layered hexagonal (held flat) Al0.75Sc0.25N with Zn on 2.08% of the cation sites and Si on 2.08% of the cation sites, stress-free, one quasi-random Al34Sc12SiZnN48 cell | DFT (PBEsol) (remark: not checked against measurements) | lattice parameter a: 3.400 Å | unit-cell edge c: 4.243 Å